Within HSE06, the B_N–Si_B pair in hexagonal BN (at the measured lattice, charge 0, spin 1/2, about Cs symmetry, nucleus: N with 3 B at 1.43 to 1.46 Å, 2.54 Å from the atom with the most spin, mean of 2 alike) is found to have an isotropic part of the nitrogen-14 hyperfine tensor of 1.81 MHz, a ¹⁴N anisotropic hyperfine constant b (A∥ = a + 2b) of 1.33 MHz, a net spin within the atom's Voronoi cell of 0.024 electrons, a l = 0 projected spin population in the atom's PAW sphere of 0.001 electrons and a p-orbital spin population in the atom's PAW sphere of 0.015 electrons.